DFT results

With r2SCAN+rVV10, we obtain for SnGeO2 (space group Pc) (-0.5% biaxial strain in the (010) plane) a median photon energy hν for optical transitions of 5.004 eV, an E(ε) − E(0) of 0.374 meV per atom and an average in-plane stress (σ$_{xx}$ + σ$_{yy}$)/2 (tensile > 0) of -0.353 GPa.
Calculations on PbTe (space group P6$_3$/mmc) (uniaxial [0001] strain of -2%) with TASK yield a median photon energy hν for optical transitions of 3.393 eV.
Calculations on PdGeS (space group Pca2$_1$) with r2SCAN meta-GGA yield a median photon energy hν for optical transitions of 2.379 eV.
Calculations on chalcopyrite SnCdAs$_2$ (+1.5% (110) biaxial strain) with mTASK yield a median photon energy hν for optical transitions of 3.651 eV.
With TASK, we obtain for MgTe (space group F-43m) a median photon energy hν for optical transitions of 7.170 eV.
Calculations on ordered CdS$_{0.25}$Se$_{0.25}$Te$_{0.5}$ (space group I-42m) with GGA-PBEsol yield a median photon energy hν for optical transitions of 4.065 eV and a hole effective mass (harmonic mean over directions) of 0.130 m0.
With r2SCAN meta-GGA, we obtain for WHfAg$_2$O$_6$ (space group R3) (remark: doubtful: two programs disagree under PBEsol) a median photon energy hν for optical transitions of 6.548 eV.
Calculations on CdAs$_2$ (space group I4$_1$22) (under biaxial strain of +2% in the (110) plane, other dimensions fixed) with mBEEF yield a median photon energy hν for optical transitions of 3.208 eV, an E(ε) − E(0) of 5.255 meV per atom and an average in-plane stress (σ$_{xx}$ + σ$_{yy}$)/2 (tensile > 0) of 1.899 GPa.
With OFR2, we obtain for SrN$_6$ (space group P2$_1$/m) a median photon energy hν for optical transitions of 5.616 eV.
With r2SCAN meta-GGA, we obtain for GaAgSe$_2$ (space group P4$_2$/m) a median photon energy hν for optical transitions of 5.891 eV.
Calculations on SbOI (space group P4/nmm) with DFT-LDA yield a median photon energy hν for optical transitions of 4.111 eV.
Calculations on AlLuB$_2$O$_6$ (space group R-3) (+0.8% (0001) biaxial strain) with GGA-PBEsol yield a median photon energy hν for optical transitions of 11.15 eV, an E(ε) − E(0) of 1.389 meV per atom and an average in-plane stress (σ$_{xx}$ + σ$_{yy}$)/2 (tensile > 0) of 3.264 GPa.
Calculations on Kr (space group Fm-3m) with DFT-LDA yield a median photon energy hν for optical transitions of 12.05 eV and a ΔE vs. HCP of 0.01 meV per atom.
Calculations on Ga5P3As2 (space group C2) with GGA-PBEsol yield a median photon energy hν for optical transitions of 4.107 eV.
With r2SCAN meta-GGA, we obtain for Zn$_2$BaAs$_2$ (space group P-3m1) (-2% (0001) biaxial strain) a median photon energy hν for optical transitions of 3.658 eV, an E(ε) − E(0) of 7.527 meV per atom and an average in-plane stress (σ$_{xx}$ + σ$_{yy}$)/2 (tensile > 0) of -2.624 GPa.
Calculations on ordered LaAl$_{0.5}$Ga$_{0.5}$O$_3$ (space group R-3) with r2SCAN meta-GGA yield a median photon energy hν for optical transitions of 9.365 eV.
Calculations on 2H-YCuO2 (space group P63/mmc) (-4.5% biaxial strain in the (0001) plane, other dimensions held) with mBJ yield a median photon energy hν for optical transitions of 7.362 eV.
Calculations on KBi2NbO6 (space group R3) with HSE06+BSE yield a median photon energy hν for optical transitions of 5.599 eV.
With r2SCAN+D4, we obtain for wurtzite GaAs (space group P6$_3$mc) (under +5.4% shear between [0001] and [1-100]) a median photon energy hν for optical transitions of 4.197 eV, an E(ε) − E(0) of 7.787 meV per atom and a τ of 2.072 GPa.
Calculations on ordered CuCNSe$_{0.5}$S$_{0.5}$ (space group P3m1) with r2SCAN meta-GGA yield a median photon energy hν for optical transitions of 5.476 eV.
Calculations on PbGe$_2$SSe$_2$ (space group Imm2) (at a pressure of 2 GPa) with LAK yield a median photon energy hν for optical transitions of 3.220 eV.
Calculations on C$_5$N$_4$ (space group R3c) (+3% (11-20) biaxial strain) with r2SCAN+D3(BJ) yield a median photon energy hν for optical transitions of 8.575 eV.
With HSE06+BSE, we obtain for cubic NbKO$_3$ (uniaxial [001] strain of +2%) a median photon energy hν for optical transitions of 5.177 eV.
Calculations on BiLi$_3$O$_4$ (space group I-43m) with r2SCAN meta-GGA yield a median photon energy hν for optical transitions of 7.401 eV.
With HSE06+BSE, we obtain for Te2O2SeS (space group Pm) (+2% biaxial strain in the (001) plane) a median photon energy hν for optical transitions of 4.081 eV.
With r2SCAN meta-GGA, we obtain for ZrCu$_3$LiTe$_4$ (space group P-43m) (under +1.2% shear between [001] and [110]) a median photon energy hν for optical transitions of 4.170 eV, an E(ε) − E(0) of 0.236 meV per atom and a τ of 0.211 GPa.
With GGA-PBEsol, we obtain for LaHfSbO6 (space group P312) (+1% biaxial strain in the (11-20) plane, other dimensions held) a median photon energy hν for optical transitions of 8.297 eV, an E(ε) − E(0) of 2.256 meV per atom and an average in-plane stress (σ$_{xx}$ + σ$_{yy}$)/2 (tensile > 0) of 2.868 GPa.
With mBJ, we obtain for MoSr$_3$O$_6$ (space group C2/m) a median photon energy hν for optical transitions of 8.521 eV.
Calculations on SbF$_3$ (space group Ama2) with r2SCAN+rVV10 (remark: doubtful: it relaxed to a cell whose proportions differ from the given one's by over 8%) yield a median photon energy hν for optical transitions of 8.241 eV.
With evGW@r2SCAN, we obtain for ReAg$_2$Cl$_6$ (space group Fm-3m) a median photon energy hν for optical transitions of 9.775 eV.
With r2SCAN meta-GGA, we obtain for gurimite (V$_2$Ba$_3$O$_8$) (uniaxial [1-100] strain of +0.5%) a median photon energy hν for optical transitions of 7.979 eV, an E(ε) − E(0) of 0.066 meV per atom and an applied uniaxial stress (σ > 0 for tension) of 0.390 GPa.
Calculations on perovskite ZnGeO$_3$ (space group Pnma) with TASK yield a median photon energy hν for optical transitions of 11.95 eV.